First-principles data

compound & space group & case & theory & work function [eV] \\
\hline
Pd6CuAs & I4/mmm, tetragonal & (100) slab, 10.1 Å film & r2SCAN+rVV10 & 5.0 \\